chalcopyrite cadmium silicon diarsenide(110) surface (I-42d, no. 122), 6.3 Å film by DFT (PBEsol) => electron affinity 4.69 eV [experimental value: CdSiAs2 (chalcopyrite, I-42d): electron affinity = 3.85 eV]
Sn (elemental tin) (P6_3/mmc, no. 194), (0001) surface plane, 3.8 Å film, hydrogen-capped by DFT (PBE) => electron affinity 4.50 eV
InAl3N4(11-20) surface (P3m1, no. 156), 6.4 Å film by DFT (PBEsol) => electron affinity 4.00 eV
rutile germanium oxide(001) surface, 5.8 Å film by DFT-LDA => electron affinity 6.05 eV
sinoite (disilicon dinitride oxide), (110) surface plane, 4.7 Å film by PBE+D3(BJ) => electron affinity 3.06 eV
Zn2STe(11-20) surface (R3m, no. 160), 8.1 Å film by PBE0@PBE => electron affinity 2.88 eV
AlGaAs2 (P3m1), (11-20) surface, 8.0 Å film by DFT (PBEsol) => electron affinity 3.98 eV
In3Al2GaP3As3(010) surface (Cm, no. 8), 6.1 Å film by MS2 => electron affinity 4.75 eV
PbO, sheet by DFT (PBE) => electron affinity 2.02 eV
Ga3PAs2 (Imm2), (100) surface, 7.9 Å film by PBE+D3 => electron affinity 3.90 eV
SnS (tin(II) sulfide) (Pnma, no. 62), (010) surface plane, 4.0 Å film by DFT (PBEsol) => electron affinity 3.99 eV [experimental value: SnS (Pnma): electron affinity = 3.65 eV (single crystal, 300 K, XPS and IPES)]
LiBC5(010) surface (Amm2, no. 38), 11.5 Å film by PBEsol+D3(BJ) => electron affinity 4.76 eV
Zn5Se4Te(11-20) surface (R3m, no. 160), 8.0 Å film by DFT-LDA => electron affinity 3.91 eV
SnPtTeSSe2, neutral Te vacancy in a sheet, 36-atom cell by HSE06 hybrid DFT (remark: doubtful) => electron affinity 4.65 eV
PtF4 (platinum(IV) fluoride) (Fdd2, no. 43), (100) surface plane, 13.9 Å film by DFT (PBEsol) => electron affinity 7.65 eV
BiSbSeTe2 (R3m), sheet, 3 layers by HSE06 hybrid DFT (remark: doubtful) => electron affinity 4.69 eV
1T-hafnium disulphide, 2D sheet, 4 layers by PBE+D3(BJ) => electron affinity 5.22 eV
Zn6TeS2Se3(100) surface (C2, no. 5), 17.9 Å film by DFT (PBEsol) => electron affinity 3.95 eV
CaMgS2 (R-3m), (11-20) surface, 7.7 Å film by DFT (PBEsol) => electron affinity 2.48 eV
BPS4 (boron thiophosphate) (I-4, no. 82), (100) surface plane, 13.2 Å film by DFT (PBEsol) => electron affinity 3.42 eV
LiI (lithium iodide) (Fm-3m, no. 225), (110) surface plane, 4.3 Å film by HSE06@PBE => electron affinity 1.95 eV [experimental value: LiI (Fm-3m): electron affinity = 1.4 eV]
HgZnS2(11-20) surface (P3m1, no. 156), 5.9 Å film by DFT (PBEsol) => electron affinity 4.17 eV
β-gallium(II) selenide (P6_3/mmc, no. 194), 2D sheet, 2 layers by PBE+D3(BJ) => electron affinity 3.94 eV [experimental value: GaSe (phase not stated): electron affinity = 3.35 eV]
MgSnAs2 (R3m), (11-20) surface, 6.5 Å film by DFT (PBE) => electron affinity 4.92 eV